Calculated properties

trigonal CsTiO6Cl (P312, no. 149), (0001)-plane biaxial strain: +2.4% / r2SCAN+D3(BJ)-ATM / volume per atom: 16 Å^3/atom
PdCuO2 (C2/m) / r2SCAN / volume per atom: 13 Å^3/atom
triclinic Ti3GeN4O2 (P1, no. 1) / PBEsol / volume per atom: 16 Å^3/atom
triclinic Ba3As2P4N8O6 (P-1, no. 2), under uniaxial strain of +1.2% in the [001] direction / r2SCANh / volume per atom: 14 Å^3/atom
trigonal Sn3SeS5 (P3m1, no. 156), (0001)-plane biaxial strain: -0.75% / r2SCAN+D3(BJ) / volume per atom: 23 Å^3/atom
tetragonal Li5Pt (P4/mmm, no. 123) / WC / volume per atom: 16 Å^3/atom
In3BN2P2 (P-4m2), +0.75% biaxial strain in the (001) plane / r2SCAN+SOC / volume per atom: 17 Å^3/atom
tetragonal Cs2YbCl4 (I4/mmm, no. 139), (001)-plane biaxial strain: +0.75% / LDA / volume per atom: 33 Å^3/atom
tetragonal AuCu2PSe4 (I-42m, no. 121) / r2SCAN+D4+SOC / volume per atom: 21 Å^3/atom
hexagonal NiCu (P-6m2, no. 187) / PBEsol / volume per atom: 11 Å^3/atom
cubic WV (Fd-3m, no. 227) / PET-MAD-S 1.6 (machine-learned potential) / volume per atom: 15 Å^3/atom
InAl3P2As2 (R3m), at 6 GPa / HSE06 / volume per atom: 21 Å^3/atom
NiRhAl2 (P3m1) / HSE12+SOC / volume per atom: 14 Å^3/atom
trigonal BaTlO6I (P312, no. 149) / PBEsol / volume per atom: 17 Å^3/atom
monoclinic Sr2CaZn2P4 (C2/m, no. 12) / r2SCAN / volume per atom: 22 Å^3/atom
YInO2S (P4mm) / SevenNet-l3i5+D3(BJ) (machine-learned potential) / volume per atom: 18 Å^3/atom